Computed values

Compound & Symmetry & System & Functional & Result \\
\hline
HgMo3Se6 & P-6m2 & - & DFT (r2SCAN) & optical dielectric constant 13.52 \\
calcite-type magnesium carbonate & - & temperature: 300 & Boltzmann equation in PET-MAD (on a structure that the potential relaxed and DFT didn't) & MFP below which phonons contribute 50% of κ_lat at 300 K (ML potential, BTE) 20.2 nm \\
Lu3BC3 & Cmcm & - & r²SCAN+rVV10 & net spin moment 0.0 μB per atom \\
Ni4Be3Ge & P4/mmm & - & DFT (r2SCAN) & maximum local magnetic moment 0.09 μ_B; magnetization 0.03 T; modulus of the electron spin polarization P(EF) 4 % \\
Pt2H & Cm & - & r²SCAN with spin-orbit coupling & Fermi-surface-averaged spin splitting in r²SCAN 80 meV \\
PbGe2S3 & Ama2 & - & vdW-DF3-opt2 & volume per atom 23 A^3/atom \\
W3Se4S2 & P-6m2 & - & rev-vdW-DF2 & volume per atom 28 A^3/atom \\
CaGaCH & P4/nmm & - & hybrid DFT (HSE06) & calculated E_gap 1.6 eV \\